DFT results

Compound	Space group	Case	Functional	Remark	Result
Y1 Zr7	Immm	-	r²SCAN	-	density 6.154 g/cm^3; average nearest-neighbour interatomic distance 3.076 Å; unit-cell edge length a 3.228 Å; lattice constant b 10.01 Å; c-axis lattice parameter 12.16 Å; average distance from the Y site to its 14 nearest neighbors 3.462 Å
YSc2SiC	P4/mmm	-	r²SCAN	-	V/N 18.9 Å³ per atom
Al1 Co2 V1	P4/mmm	-	MACE-MPA-0 (machine-learned potential)	-	V/N 11.9 Å³ per atom
C2 V5 Zn1	Immm	-	r²SCAN+rVV10	doubtful: it includes the strain energy of another functional's geometry	formation enthalpy -0.42 eV per atom
Al4 Cu3 Pt1	Im-3m	-	HISS	-	bulk modulus B 149 GPa
Hf6 Pt1 Sn1	P-3	-	MS2	doubtful: it includes the strain energy of another functional's geometry	formation enthalpy -0.45 eV per atom
Ca1 O6 Ru2 Sr1	P4/mmm	lattice parameters set to SrCaSn2O6 values	GGA-PBEsol	-	reflectance at 589 nm 19.62 %; optical constant n at 589 nm 2.154; extinction coefficient κ (λ = 589 nm) 0.878; optical constant n at 193 nm 1.682; extinction coefficient κ (λ = 193 nm) 1.291
C3 Cs1 Mn1 N3	Fm-3m	-	DFT-LDA	-	DOS near E_F (about ±0.4 eV) 0.245 states/eV per atom; spin polarization near E_F -80.28 %; largest atomic spin magnetic moment 1.382 μB
Si3 Ti2 V1	Amm2	-1% biaxial strain parallel to (010)	LDA (VWN)	-	DOS near E_F (about ±0.2 eV) 0.682 states/eV per atom
Al2 Ca2 Te5	P-3m1	-1.6% biaxial strain parallel to (0001)	r²SCAN+D3(BJ)	-	E(ε) − E(0) 4.155 meV atom⁻¹; average in-plane stress (σ_xx + σ_yy)/2 (tensile > 0) -1.284 GPa
platinum monoboride	R-3m	-	r²SCAN	-	calculated bandgap energy 0.00 eV
Al1 N3 Sc2	Cmc21	-	DFT-LDA	-	electron effective mass 0.48 m₀